When monoclinic ordered Ge0.5Si0.5O2 (space group Cm) is calculated with DFT (PBE), the CBM effective mass is 0.65 m_e.
When AgNCO (space group R3m) is calculated with DFT-LDA, the CBM effective mass is 0.71 m_e.